Q: What does ωB97X-D3(BJ) give for gaseous Mo(CO)4(py)⁻ (doublet, anion of: tetracarbonyl(pyridine)molybdenum)?
A: The shortest Mo-C distance (center to ligand) is 1.920 Å, the longest Mo-C distance (center to ligand) is 2.022 Å, the Mo-N distance is 2.272 Å, the smallest C-Mo-C angle is 89 degrees, the largest C-Mo-C angle is 170 degrees and the smallest C-Mo-N angle is 90 degrees.